compound, system, theory, remark, VBM depth below vacuum [eV]
SnSe2, 2D sheet, PBE, -, 5.65
BiTeCl, "sheet, -0.8% uniaxial strain along a shortest lattice vector", SCAN, doubtful, 6.06
WMoS4, sheet, PBE0, -, 6.63
PtS2, 2D sheet, HSE06@PBE, -, 7.03
As4S3Se3, "2D sheet, in the Sb4S3Se3 lattice", PBE, doubtful, 5.70
AsSbSTe2, sheet, PBE0@PBE, -, 5.46
MoWO6, "2D sheet, both in-plane lattice constants changed by +1.6%", PBE, doubtful, 8.22
Ga2Sb2S3Te2Se, 2D sheet, PBEsol, doubtful, 4.70
ScFeCl6, "sheet, -1% biaxial strain in its plane", PBEsol, -, 7.26
BiSBr, "2D sheet, both in-plane lattice constants changed by +0.75%", PBEsol, -, 6.70
CoCl2, "2D sheet, uniaxial strain of +1.5% parallel to the shortest primitive vector", PBE, -, 6.29
Ge3S2Se4, "2D sheet, in the Sn3S2Se4 lattice", r2SCAN, doubtful, 6.76